Calculated properties

Crystal & Functional & Self-trapping energy [eV] & Hopping barrier [eV] & Optical depth [eV] & Energy left once the hole has gone [eV] \\
\hline
hole in MgO under strains of +0.5% and +0.5% & HSE with exact exchange tuned to Koopmans' condition for each design & 0.356 & 0.0907 & 1.75 & 0.000 \\
a hole in rutile SnO2 at strains of −2.5% and +2% & HSE with exact exchange tuned to Koopmans' condition for each design & 0.292 & 0.343 & 1.71 & 0.000 \\